First-principles data

Crystal & Case & Theory & Remark & Nuclear quadrupole interaction constant C_Q(¹¹⁵In) [MHz] \\
\hline
amorphous In-Zn mixed oxide with a molar In-to-Zn ratio of 2:1 & In atom (bonded to 5 O; 3.96 Å from the defect) at interstitial H (charge -1; as a hydroxyl; nearest metals Zn at 2.3 Å, In at 2.5 Å, In at 2.7 Å, In at 2.8 Å and In at 2.9 Å) & HSE06 on r²SCAN geometries & such values missed their lab check, which had only other elements; a learned potential made the glass; it may ionize in a larger cell; metals trap two of the electrons, and in HSE06 such forms are almost never as stable as charge +1 & -152 \\
amorphous In-Ga mixed oxide with a molar In-to-Ga ratio of 2:1 & In atom (bonded to 5 O; to 6 O without the defect; 2.61 Å from the defect) at an O vacancy holding two H (charge +2; as one H on metal and a hydroxyl; the missing O was bonded to 1 In and 2 Ga; nearest metals Ga at 1.8 Å, Ga at 2.0 Å, In at 2.6 Å, In at 3.3 Å and In at 3.3 Å) & HSE06 on r²SCAN geometries & such values missed their lab check, which had only other elements; a learned potential made the glass; includes a lasting rearrangement of the glass & 188 \\
a-In–Ga–Zn–O with cation ratio In:Ga:Zn = 3:1:1 & In atom (bonded to 5 O at 2.05 to 2.34 Å), sample 5, generated by quenching, no defect introduced & r²SCAN with semicore states & such values missed their lab check, which had only other elements; a learned potential made the glass & 276 \\